stannite-type CuMn2InSe4 in I-42m, -1% uniaxial strain along [110]
functional: r2SCAN+rVV10
hole conductivity effective mass (directional harmonic mean): 1.107 m_0
largest on-site spin moment: 4.326 μ_B
E_strain: 0.391 meV/atom
σ_uniaxial (tensile > 0): -0.510 GPa

SnGe5N8 in F-43m, lattice fixed to that of SnSi5N8
functional: MVS
hole conductivity effective mass (directional harmonic mean): 0.886 m_0

Ta2BaSe2S4 in Cm
functional: r2SCAN
hole conductivity effective mass (directional harmonic mean): 0.550 m_0

AgLiC2 in P-6m2, (0001) biaxial strain, ε = +3%
functional: r2SCAN
hole conductivity effective mass (directional harmonic mean): 1.376 m_0
E_strain: 4.494 meV/atom
mean biaxial stress (tension positive): 1.514 GPa